First-principles data

Compound & Symmetry & Case & Functional & Remark & Result \\
\hline
(0001) face of ruthenium with 25% of its hcp hollows filled by oxygen in a 2×2 superstructure & - & C atom (in C5CrO5; bonded to O and Cr, and to 3 Ru of the surface; one of 2 alike) of reacted Cr(CO)6 (split into C5CrO5 (on Ru) and CO (on Ru)), surface coverage 0.99 nm⁻² & r²SCAN on r²SCAN+rVV10 geometries & other products may be lower & ground-state QTAIM charge of C 0.48 e; C Bader charge (core-hole state, incl. hole charge) -0.19 e; core-hole-induced increase in the adsorbate's Bader electron count (overestimates CT) 1.07 \\
V_O in low-density a-InGaZnO$_4$ (5.53 g/cm³) & - & mean across samples, E$_F$ at CBM, reservoir ½O$_2$ & HSE06 (relaxed in HSE06) & a learned potential made the glass; not checked against measurements & defect formation energy at the lowest-energy site, q = +2 2.56 eV; defect formation energy at the lowest-energy site, q = 0 2.46 eV \\
aluminum substituting for indium together with added hydrogen near the amorphous HfO$_2$/amorphous In$_2$O$_3$ interface & - & distance from interface 1 into the amorphous In$_2$O$_3$: 3.0 Å & TASK & one site in one model; the glass itself may hold the carrier; the same calculation in HSE06 missed its lab check & defect level (+3/+1) above E$_V$ of a-In$_2$O$_3$ 0.50 eV \\
Si (silicon) & - & substitutional In impurity (InSi), net spin moment: 1 μB for charge 0, 0 μB for charge -1 & HISS & from an extrapolated curve; such values missed their lab check & Franck–Condon energy E$_{FC}$ in final charge state 0, from the ground-state geometry of initial charge state -1 0.14 eV; Huang–Rhys factor on the q = 0 potential energy surface, starting from the q = -1 structure 5.7 \\
an O vacancy near the interface of amorphous SiO2 on amorphous InGaZnO4 (model 2) & - & 3.2 Å into the amorphous InGaZnO4 from interface 1, total charge +1, reaction: H in the O vacancy → the vacancy + H on a nearby anion & HSE & one path at one site in one model; an end point may not be fully relaxed; not checked against measurements & forward energy barrier 1.30 eV; backward barrier 0.45 eV; energy of the final state relative to the initial state 0.85 eV \\
TiN(111)/Hf$_{0.5}$Zr$_{0.5}$O$_2$/TiN(111) heterostructure with an orthorhombic Hf$_{0.5}$Zr$_{0.5}$O$_2$ layer & - & N atom (bonded to 6 Ti at 2.13 to 2.16 Å; 3.0 Å from the defect's centre; 3.5 Å into the electrode from the electrode's outer plane that the polarization points towards) at an N vacancy (3.5 Å into the electrode from the electrode's outer plane that the polarization points towards) in a stack & LAK ΔSCF on r²SCAN geometries & atoms' shifts narrowly missed their lab check; one small model of the interface; the stack's own moments are left out & nitrogen 1s photoelectron binding energy E$_b$ below the Fermi level, calibrated to one experimental reference line 397.06 eV; N 1s binding energy shift with respect to the average peak position within the electrode without the defect 0.08 eV \\
monocation [Ca(HO$_2$)(H$_2$O)$_6$]⁺ in water solution & - & distorted dodecahedral, singlet, ligand bound by 1 O and 1 OH, protonated at coordinated O; ligand, in any protonation state: peroxide & ωB97M-V/SMD//B3LYP-D4 with no outer waters & - & Ca partial atomic charge (IAO) 1.75 e; sum of IAO partial charges over the atoms of the HO$_2$ ligand -0.93 e; average IAO charge per water ligand 0.03 e; q$_{IAO}$(most positive H) 0.426 e \\
polar orthorhombic ZrO$_2$ (space group Pca2_1) with 12.5% of the cations replaced by Y and 6.25% of the anions replaced by F & - & stress-free, one SQS (Zr$_{28}$Y$_4$O$_{60}$F$_4$), homogeneous switching, polar layers become spacers and spacers become polar & r²SCAN+rVV10 & this method missed its lab check; real films switch at far lower fields & intrinsic coercive field for forward switching, from the steepest slope of the energy path 10.2 MV/cm; intrinsic switching field from the maximum slope of the energy path, backward 5.2 MV/cm \\
initially bare W(110), after adsorbing 1.2 F per nm² & - & reaction HF(g) → F(surface) + 1/2 H2(g), 0.85 nm² cell & rev-vdW-DF2//r²SCAN+rVV10 & r2SCAN+rVV10 missed its lab check & mean reaction energy between zero coverage and this coverage -1.17 eV \\
amorphous Si$_3$N$_4$ with surface densities of 4.3 NH$_2$ and 4.3 NH per nm² & - & reaction NH2* + HexSH → C6H13S* + NH3 (HexSH = hexanethiol), lateral cell area: 1.16 nm² & rev-vdW-DF2//r²SCAN+rVV10 & not checked against measurements; its edge-sharing tetrahedra may be unusually reactive; one patch of a glass that a learned potential made; the slab has a lower form & E(separated products) − E(separated reactants) -0.38 eV \\
Ta$_2$N (ditantalum nitride) & P$\bar{3}$1m, No. 162 & substitutional Au impurity at the Ta site (AuTa) & r²SCAN & not checked against measurements & solution energy of Au relative to bulk Au and bulk Ta 3.44 eV \\
pristine RuAl(110) & - & C atom (in C6H18N3Si; bonded to 3 H and N; one of 6 alike) of reacted SiH(NMe2)3 (split into C6H18N3Si (on Ru) and H (on Ru)), surface coverage 1.00 nm⁻² & RPBE ΔSCF on r²SCAN+rVV10 geometries & its lab check passed, but had no case like this; other products may be lower; the hole is probably overscreened in this small cell; a charge-transfer final state, so the main line may lie higher & binding energy of the C 1s photoemission line (zero at the Fermi level, calibrated using one measured line) 285.91 eV \\
a-In–Ga–Zn–O with cation ratio In:Ga:Zn = 1:3:2 & - & O atom (bonded to 1 In, 2 Ga and 1 Zn at 1.94 to 2.28 Å), no defects, quench #4 & LAK on r²SCAN geometries & such values missed their lab check; a learned potential made the glass & ¹⁷O quadrupole coupling C_Q (eQV_zz/h) -2.15 MHz \\
GaN (gallium nitride) & - & substitutional Sn impurity at the Ga site paired with a Ga-site vacancy (SnGa–VGa), net spin moment: 3 μB for charge +1, 2 μB for charge 0 & r²SCAN & the spin is unsure; such values missed their lab check & spectral width of the emission at T = 0 K (e⁻ capture, initial q = +1) 0.31 eV \\
C54 TiSi2(001) under a thin melt-quenched SiO2 layer & - & layer of 38 atoms per nm², mean of 2 samples, 157 Å² surface cell, with a the shortest axis and c the longest & PBEsol + Boltzmann transport & the same calculation in r2SCAN missed its lab check on pure metals; a learned potential made the layer; the bare face reconstructs in this cell & degree of diffuse electron scattering, 1 - p (0 when purely specular) 0.731; resistivity increase due to surface scattering times film thickness, per surface, for thick films, averaged over the direction of current flow 12.06 μΩ cm nm; resistivity increase due to surface scattering times film thickness, per surface, for thick films carrying current along [100] 13.46 μΩ cm nm; resistivity increase due to surface scattering times film thickness, per surface, for thick films carrying current along [010] 10.65 μΩ cm nm \\
P21/c monoclinic Hf$_{0.5}$Zr$_{0.5}$O$_2$ with 3.12% Y and 3.12% Gd cation-site substitution and 1.56% compensating O-site vacancies & - & relaxed lattice parameters and positions (zero stress), one Hf$_{15}$Zr$_{15}$YGdO$_{63}$ SQS, no configurational averaging & r²SCAN+rVV10 & not checked against measurements & B$_H$ 189 GPa; shear modulus (Voigt–Reuss–Hill average) 92 GPa \\
amorphous Al$_2$O$_3$ with a surface OH density of 7.2 nm⁻² & - & C atom (bonded to 3 H and Si; one of 3 alike) of intact adsorbed SiMe3F, surface coverage 0.90 nm⁻² & HSE06 ΔSCF on r²SCAN+rVV10 geometries & its lab check passed, but had no case like this; one small patch, and a learned potential made the glass; the surface is metastable, as it has a lower form & C 1s core ionization energy (relative to the vacuum level of the surface with no adsorbate, calibrated using one experimental peak) 290.00 eV \\
OH-terminated amorphous SiO$_2$ (4.1 OH nm⁻²) & - & reaction O-H* + Ru(tmm)(CO)3 → O-Ru(CO)3(tmm·H)* (Ru(tmm)(CO)3 = tricarbonyl(trimethylenemethane)ruthenium) at a full inhibitor layer of pivalic acid (bound by tBuCOOH + OH* → C5H9O2* + H2O; 2.8 per nm²), less one molecule per cell,, in-plane cell area 1.45 nm², pressure of the gas 10 Pa & transition-state theory on HSE06-D3(BJ)//r²SCAN+rVV10 & not checked against measurements; an unconfirmed saddle; one patch of a glass that a learned potential made; the slab has a lower form; with estimated vibrations & Arrhenius activation energy for reaction from the adsorbed state (250 °C) 1.61 eV; log10 k$_{fwd}$ (k$_{fwd}$ in s⁻¹, adsorbed reactant) at 250 °C -2.7; log k$_b$ (base 10, backward reaction, s⁻¹) at 250 °C 1.2; log10 of the site-normalised forward rate (s⁻¹) at 250 °C, reverse step neglected -9.9 \\
gaseous RuFCl2 & - & name: dichlorofluororuthenium & PBE0-D3(BJ)//ωB97X-D3(BJ) & not checked against measurements & first vertical ionization energy 9.89 eV; vertical electron affinity EA_v 2.74 eV; AEA 3.33 eV; negative-ion vertical detachment energy 3.99 eV \\
the reaction MoF5(g) + 5/3 NH3(g) → Mo(s) + 5/6 N2(g) + 5 HF(g) & - & - & rev-vdW-DF2 & this method missed its lab check, putting depositions too far uphill & reaction energy from total electronic energies 2.03 eV; Δ$_r$G at 200 °C, p$_i$ = 1 bar for every gas -0.03 eV; Δ$_r$G at 300 °C, p$_i$ = 1 bar for every gas -0.41 eV; Δ$_r$G at 400 °C, p$_i$ = 1 bar for every gas -0.81 eV \\
the gas-phase dissociation AlCl(NCO)⁻ → AlCl⁻ + NCO & - & - & ωB97M-V//ωB97X-D3(BJ) & not checked against measurements & dissociation energy at 0 K 5.38 eV \\
regular homopolar Ge-Ge bond near the GeO$_2$/Ge(001) interface & - & 1.1 Å into the Ge from interface 1, at a site bonded to 3 Ge + 1 O, Fermi level at the VBM of Ge & HSE & one site in one model; not checked against measurements & formation energy for charge 0 with the neutral as-built site as zero 0.00 eV \\
LaOs$_2$B$_2$ & Fddd, No. 70 & structure optimized with r2SCAN, axes chosen so that c > b > a & HSE06 + Boltzmann transport with a constant mean free path & not checked against measurements & three-axis average of the transverse orbital MR at a field-mean free path product of 100 T nm 1.4 %; three-axis average of the transverse orbital MR at a field-mean free path product of 1000 T nm 41 %; orbital LMR at B × MFP = 100 T nm (mean of three axes) 0.35 %; orbital LMR at B × MFP = 1000 T nm (mean of three axes) 6.9 % \\
SiC (silicon carbide) & P6$_3$mc, No. 186 & Si primary knock-on atom (PKA), one simulation of a 24.8 eV primary knock-on atom with 4 bonds to carbon on one of the crystallographically distinct 4H sites, supercell of 192 atoms at 0 K, launched in the [0 1 -1 0.21] direction, 68° from head-on to a bonded atom, along a line missing the silicon atom 2.6 Å ahead by 1.7 Å & r²SCAN molecular dynamics & - & residual C vacancy count 0.00; residual Si vacancy count 1; number of displaced atoms remaining (interstitial, off-site or antisite) 1; number of same-species replacements 0.00; final distance of the primary recoil atom from its original lattice site 3.7 Å \\
amorphous Ga-Zn-O with Ga:Zn = 2:1 & - & random atom, non-defective & r²SCAN ΔSCF & not checked against measurements; a learned potential made the glass & shift in O 1s core-electron binding energy (ΔCEBE) from the O average of the film without defects, maximum of 16 sites 0.54 eV; 1σ of the O 1s CLS (N = 16 sites) 0.40 eV; relative O 1s binding energy (O mean in the defect-free film set to zero), mean across the 8 sites with 2 Ga + 1 Zn coordination -0.14 eV; relative O 1s binding energy (O mean in the defect-free film set to zero), mean across the 3 sites with 1 Ga + 2 Zn coordination -0.46 eV; average Zn 2p chemical shift from the mean zinc binding energy in the defect-free film (4 sites) -0.05 eV; lowest of 4 site-resolved zinc 2p binding-energy shifts, with the zinc mean in the defect-free film taken as zero -0.14 eV \\
tetragonal P42/nmc ZrO$_2$ with La substituting 6.25% of the cation sites and charge-compensating vacancies on 1.56% of the O sites & - & +2% biaxial strain relative to the polar phase's (111) plane, lowest-energy orientation for this phase, one Zr$_{30}$La$_2$O$_{63}$ SQS cell & LDA & the same calculation in r2SCAN+rVV10 missed its lab check; the tetragonal cell is distorted, and is tetragonal only on average & orientationally averaged static dielectric constant, clamped cell 35.7; strain-clamped static relative permittivity normal to the film, c axis at about 55° to the normal 27.9; lowest eigenvalue of the clamped static dielectric tensor 22.6; intermediate principal static κ at fixed strain 32.6; highest principal static k value at fixed strain 51.8 \\
extra O atom at an interstitial site near the amorphous HfO$_2$/amorphous In$_3$GaZn$_2$O$_8$ interface & - & 0.4 Å into the amorphous In3GaZn2O8 from interface 1, bonded to 1 Hf + 1 O + 2 Zn at charge 0, bonded to 2 In + 2 Zn at charge -2 & r²SCAN & one site in one model; the glass itself may hold the carrier; not converged with the cell's size; the same calculation in HSE06 missed its lab check & defect level (0/-2) above E$_V$ of a-In$_3$GaZn$_2$O$_8$ 0.56 eV \\
gas-phase ion-pair formation e⁻ + tBuNH2 → tBu⁺ + NH2⁻ + e⁻ & - & parent molecule: tert-butylamine & CCSD(T)//ωB97X-D3(BJ) & not checked against measurements & thermochemical threshold E$_{th}$(0 K) 9.71 eV \\
hydroxylated wurtzite ZnO(0001), with 5.6 bridging OH per nm² & - & surface O atom (bonded to H and Zn, and to In of the adsorbate; donating an H bond to O; 0.5 Å above the adsorbate-free surface's top heavy atom) beside the adsorbed product of the step O-H* + InMe3 → O-InMe2* + CH4, coverage 0.92 per nm² & r²SCAN+rVV10 & the slab has an unscreened polarization field; the product may have lower forms & oxygen–hydrogen bond length 0.97 Å; oxygen–zinc bond length 1.96 Å; substrate–adsorbate bond distance d(O–In) 2.18 Å; H-to-acceptor separation in the H bond donated to oxygen 2.06 Å \\
Pca2_1 HfO$_2$:Si (6.25% of cation sites) with the dopants placed in successive adjacent cation planes perpendicular to the polar phase's c axis & - & zero stress, Hf$_{30}$Si$_2$O$_{64}$ supercell, homogeneous switching with the polar and spacer layers exchanging roles & GGA-PBEsol & not checked against measurements; another path to the same state is lower & ferroelectric switching energy barrier 59.5 meV per formula unit \\
free-standing (100) slab of antipolar orthorhombic (Pbca) ZrO$_2$ with 4 cation layers & - & Miller indices referred to a 10.1 × 5.3 × 5.1 Å cell, clean surface & one-shot HSE06 on r²SCAN+rVV10 orbitals and geometries & not checked against measurements & surface energy σ (mean of both faces) 1.75 J m⁻²; energy with respect to the bulk monoclinic (P21/c) phase 784.4 meV per cation; bulk energy of the parent phase with respect to monoclinic P21/c bulk 54.5 meV per cation \\
pristine TiN(100) & - & reaction Ru(EtCp)2 → C14H17Ru* + H* (by C-H scission, on the surface's metal atoms; Ru(EtCp)2 = bis(ethylcyclopentadienyl)ruthenium) at a full inhibitor layer of trimethoxy(propyl)silane (bound by Si(nPr)(OMe)3 → SiC5H13O2* + CH3O*; 1.7 per nm²), less one molecule per cell,, lateral cell area: 1.78 nm² & r²SCAN+rVV10 & not checked against measurements; a higher saddle may lie on the way; from a constrained structure, not a true saddle; its electronic state is in doubt; other bonds change too & transition-state energy relative to the separated reactants 0.16 eV; activation barrier from the adsorbed state 1.24 eV; increase in TS energy caused by the inhibitor, relative to the uninhibited surface, each at its best site -0.17 eV \\